Computed values

formula, system, theory, shortest Ti–Si interatomic distance involving the solute [Å], shortest Ti–W interatomic distance involving the solute [Å], atoms-in-molecules (AIM) charge of the Ti solute atom [e], m_Hirshfeld of the Ti solute [μ_B], site volume of the Ti solute from Voronoi tessellation [Å^3]
Ti substitutional for Si at the C11b WSi₂ (211) twin boundary, "most favorable segregation site, 1 solute per 0.85 nm²", r²SCAN, 2.60, 2.69, 1.33, 0.00, 15.5